First-principles data

crystal, symmetry, system, method, calculated band gap [eV]
AuHS, "Aem2, no. 39", "2D slab, 3 ML", vdW-DF3-opt2, 1.63